r²SCAN + T-matrix and Boltzmann transport gives Fe incorporated on the C sublattice in 4H-SiC (4H polytype, quasi-cubic (k) C site, neutral, Fe relaxed off the site, like an interstitial beside a vacancy, 1e20 defects/cm³, averaged over directions) (remark: this method missed its lab check) a drop in κ_lat at T = 300 K of 65 % and a Δ(1/κ) at 300 K of 4.3 m K/kW.